[HSE] Cd2Zn3S5 (C2), (100) surface, 13.2 Å film: E_surf = 0.86 J/m²